Simulation summary

[DLPNO-CCSD(T)/CBS//B3LYP-D4 plus ωB97M-V/SMD solvation with no outer waters] formation of [NbO(C₆H₅O₂)(OH)₂(H₂O)] from [NbO(OH)₃(H₂O)₂] and C₆H₆O₂ in aqueous solution with release of 2 H₂O, ligand, in any protonation state: catecholate (remark: not checked against measurements, and ωB97M-V/SMD's mean absolute error on binding constants is 8.1 log units): log10 of the equilibrium constant at 25 °C = 3.4
[HSE06 on r2SCAN geometries] amorphous In-Ga-Zn-O (In:Ga:Zn = 4:1:1), O atom (bonded to 3 In; 2.48 Å from the defect) at an O vacancy (charge 0; the missing O was bonded to 1 In and 2 Ga; nearest metals Ga at 1.4 Å, In at 1.9 Å, Ga at 2.0 Å, In at 3.5 Å and In at 3.6 Å) (remark: such values missed their lab check; a learned potential made the glass): quadrupole coupling C_Q of ¹⁷O = 5.43 MHz
[r2SCAN + a Boltzmann size-effect model] YAu₂ (No. 139), (110)-oriented single crystal, current direction [1-11], completely diffuse boundary scattering at the surfaces (remark: not checked against measurements; its bulk resistivity comes from a calculation that missed its lab check): square-wire resistivity at 295 K (5 nm wide) = 37.4 μΩ cm, square-wire resistivity at 295 K (10 nm wide) = 23.5 μΩ cm, square-wire resistivity at 295 K (20 nm wide) = 16.4 μΩ cm
[ωB97M-V/C-PCM//B3LYP-D4] Ti–N bond scission by H₃PO₄(aq) in the Ti(OH)₃-NH₂ cluster model of an oxidized Ti nitride surface, 1 M etchant, 3 more waters treated explicitly, bond from the metal to the incoming group forms first (remark: this method missed its lab check; includes the metal's uptake of water; the metal may hold too few waters): Gibbs energy of the reactant complex relative to the separated reactants (25 °C) = -23.0 kJ/mol, Gibbs energy of the first transition state relative to the separated reactants (Ti-O forms, 25 °C) = -21.1 kJ/mol, Gibbs energy of the first intermediate relative to the separated reactants (with the bond whole and a new group other than water on the metal, 25 °C) = -63.3 kJ/mol, Gibbs energy of the second transition state relative to the separated reactants (Ti-O forms, 25 °C) = -23.4 kJ/mol, Gibbs energy of the second intermediate relative to the separated reactants (with the bond whole and a new group other than water on the metal, 25 °C) = -64.1 kJ/mol, Gibbs energy of the third transition state relative to the separated reactants (Ti-N breaks and H transfer, 25 °C) = -25.2 kJ/mol